Simulation summary

Within GGA-PBE, α-Ga₂O₃ is found to have a unit-cell edge length a of 5.062 Å, a unit-cell parameter c of 13.63 Å, a density of 6.173 g/cm^3, an average nearest-neighbour interatomic distance of 1.953 Å and a minimum interatomic distance of 1.953 Å. In experiments on it, a = 4.979, c = 13.429 Å (α (corundum type), 297 K, X-ray diffraction) and the density is 6480 kg/m³, or 6.48 g/cm³ (α).